DFT results

crystal	symmetry	method	result
CoHfIr	Imma	r²SCAN	magnitude of the spin contribution to the cobalt magnetic moment in the presence of SOC 1.71 μ_B; magnitude of the spin contribution to the iridium magnetic moment in the presence of SOC 0.22 μ_B; total spin magnetic moment with spin-orbit coupling 1.78 μB per formula unit
CuLa2Sn	P2_1/m	r²SCAN	magnitude of the spin contribution to the lanthanum magnetic moment in the presence of SOC 0.17 μ_B; total spin magnetic moment with spin-orbit coupling 0.96 μB per formula unit
EuHg2In	Fm-3m	r²SCAN	magnitude of the spin contribution to the europium magnetic moment in the presence of SOC 6.80 μ_B
FeOs2O8	P-3	r2SCAN+rVV10	magnitude of the spin contribution to the iron magnetic moment in the presence of SOC 3.48 μ_B; magnitude of the spin contribution to the osmium magnetic moment in the presence of SOC 0.33 μ_B; total spin magnetic moment with spin-orbit coupling 2.04 μB per formula unit
Bi4Eu3S9	Pnma	r2SCAN+rVV10	magnitude of the spin contribution to the europium magnetic moment in the presence of SOC 6.73 μ_B; total spin magnetic moment with spin-orbit coupling 20.45 μB per formula unit
MnO6TeY	C2/c	r2SCAN+U	magnitude of the spin contribution to the manganese magnetic moment in the presence of SOC 3.36 μ_B
Co2HfIr2Zn2Zr	P-4m2	r²SCAN	magnitude of the spin contribution to the cobalt magnetic moment in the presence of SOC 1.30 μ_B
IrO5Rb4	I4	r²SCAN	magnitude of the spin contribution to the iridium magnetic moment in the presence of SOC 0.97 μ_B; magnitude of the spin contribution to the oxygen magnetic moment in the presence of SOC 0.23 μ_B
YbFeNiGe2	I-4m2	r²SCAN	magnitude of the spin contribution to the iron magnetic moment in the presence of SOC 2.57 μ_B
O6Ta2W	P4_2/mnm	r2SCAN+U	magnitude of the spin contribution to the tungsten magnetic moment in the presence of SOC 1.04 μ_B
Ni12P7U2	P-6	r²SCAN	magnitude of the spin contribution to the uranium magnetic moment in the presence of SOC 1.86 μ_B
IrO4Ru	Cmmm	r²SCAN	magnitude of the spin contribution to the ruthenium magnetic moment in the presence of SOC 0.52 μ_B
Cl11Gd6Ir	C2/m	r2SCAN+rVV10	magnitude of the spin contribution to the gadolinium magnetic moment in the presence of SOC 6.97 μ_B
CoTa	P6_3/mmc	r²SCAN	magnitude of the spin contribution to the cobalt magnetic moment in the presence of SOC 0.34 μ_B; total spin magnetic moment with spin-orbit coupling 0.48 μB per formula unit
Bi2Ca2Cu3O10Sr2	I4/mmm	r²SCAN	magnitude of the spin contribution to the copper magnetic moment in the presence of SOC 0.37 μ_B
Eu2Sn	P6_3/mmc	r²SCAN	magnitude of the spin contribution to the tin magnetic moment in the presence of SOC 0.18 μ_B; total spin magnetic moment with spin-orbit coupling 13.99 μB per formula unit